First-principles data

DFT (r2SCAN) run on LuNi2B2C (space group I4/mmm), +1.5% uniaxial strain along [001] finished: ρ_0λ along c = 9.172 10⁻¹⁶ Ω m², strain energy E_s = 1.973 meV per atom, uniaxial stress (+ tensile, − compressive) = 4.383 GPa
DFT-PBEsol run on La2YGa (space group P4/mmm), on the lattice of La2YSn finished: ρ_0λ along c = 13.94 10⁻¹⁶ Ω m²
DFT-PBEsol run on Sc2Ge (space group P4/nmm), with the lattice vectors of Ti2Ge finished: ρ_0λ along c = 22.88 10⁻¹⁶ Ω m²
DFT (r2SCAN) run on BaLaZn2Ga2 (space group P-3m1) finished: ρ_0λ along c = 73.07 10⁻¹⁶ Ω m²
DFT (r2SCAN) run on Ga2ZnRh2Mg (space group P-3m1) finished: ρ_0λ along c = 11.63 10⁻¹⁶ Ω m²
DFT (r2SCAN) run on Sn2Cu2LaBa (space group P-3m1) finished: ρ_0λ along c = 36.45 10⁻¹⁶ Ω m²
DFT (r2SCAN) run on Ga3RhSr (space group I4mm) finished: ρ_0λ along c = 16.48 10⁻¹⁶ Ω m²
DFT-PBEsol run on Ti3MoGa2 (space group P4/mmm) finished: ρ_0λ along c = 43.22 10⁻¹⁶ Ω m², VRH Poisson's ratio = 0.339, longitudinal wave speed c_L in a polycrystal = 5.571 km/s, aggregate shear-wave velocity V_S = 2.748 km/s, Debye temperature from elastic constants = 369.5 K
DFT (r2SCAN) run on TiRhZn (space group P-3m1) finished: ρ_0λ along c = 25.31 10⁻¹⁶ Ω m²
DFT-PBEsol run on GaCu2CaGe (space group I4mm) finished: ρ_0λ along c = 9.496 10⁻¹⁶ Ω m²
DFT (r2SCAN) run on TaTiHfN3 (space group I4mm) finished: ρ_0λ along c = 73.79 10⁻¹⁶ Ω m²
DFT (r2SCAN) run on NbScAs (space group P4/nmm) finished: ρ_0λ along c = 29.93 10⁻¹⁶ Ω m²